Simulation summary

crystal; case; functional; remark; lower limit of log10 of the uptake rate on Mo(110) over that on AlN (250 °C); lower limit of log10 of the uptake rate on Mo(110) over that on AlN (400 °C); lower limit of log10 of the uptake rate on Mo(110) over that on AlN (550 °C); upper limit of log10 of the uptake rate on Mo(110) over that on AlN (250 °C); upper limit of log10 of the uptake rate on Mo(110) over that on AlN (400 °C); upper limit of log10 of the uptake rate on Mo(110) over that on AlN (550 °C)
bare Mo(110) vs. AlN(0001) with every outermost Al atom capped, NH₂:NH₃ = 3:1; "initial uptake of MoO2Cl2 after the inhibitor bis(dimethylamino)dimethylsilane (100 Pa; a layer with a one-molecule gap in each cell wherever it stays), precursor at 10 Pa"; transition-state theory on rev-vdW-DF2//r2SCAN+rVV10 (no better than guessing on published processes); "this method missed its lab check on sticking probabilities; first steps on ideal surfaces, not a film's selectivity; the limits are for a further step that takes 1 s or no time; this approach missed its lab check on selectivity; uptake on AlN is rough; uptake on Mo(110) is rough"; 3.9; 4.4; 4.6; 7.1; 6.8; 6.6